Q: What does DFT (r2SCAN) give for tetragonal-phase WSi2(110) / TiN(111) (N-terminated) coincidence interface containing interstitial F (A = 0.71 nm² per solute, coincidence lattice of 4:9 surface meshes, azimuthal rotation 0.2°, TiN strained by 1.2% and 0.4%) (remark: not checked against measurements; an idealized interface, with no sites tried inside the TiN)?
A: The free-surface segregation energy from an interstitial site in bulk WSi2 (negative if bound) (solute on the WSi2 fracture surface) is -7.79 eV.